DFT results

CeIrSn (P-62m)
functional: r²SCAN
maximum spin moment within an atomic sphere: 0.75 Bohr magnetons

Sr2Mg3Ag (R-3m)
functional: r²SCAN
hyperbolic bandwidth: 0.00 eV
mean ε2 over 800–2500 nm (interband only, no Drude term): 32

Y4CoGa (C2/c)
functional: r²SCAN
G: 19.9 GPa
Young's modulus (Y): 52.6 GPa
Poisson's coefficient ν: 0.32
density ρ: 5.13 g/cm^3
bulk modulus (K): 47.7 GPa
universal anisotropic index: 3.6

TlCuSe (P4/nmm)
functional: r²SCAN+rVV10
elastic stiffness C11: 61.3 GPa
elastic stiffness C12: 14.4 GPa
elastic stiffness C13: 32.2 GPa
elastic stiffness C33: 39.3 GPa
elastic stiffness C44: 3.3 GPa
elastic stiffness C66: 13.7 GPa

Cu2InGa3 (P-4m2)
functional: r²SCAN
magnitude of the In quadrupole coupling constant: 25.8 MHz
highest zero-field quadrupole resonance frequency of the In nuclei: 4.30 MHz

Pt3Au (R-3m)
functional: r²SCAN
N(E_F) including spin-orbit coupling: 1.11 per eV per atom

InNbTeO5(TeO3) (Pca21)
functional: r²SCAN
computed band gap E_g: 3.03 eV

Na3PaPu3Se8 (R-3m)
functional: r²SCAN+rVV10
computed band gap E_g: 0.19 eV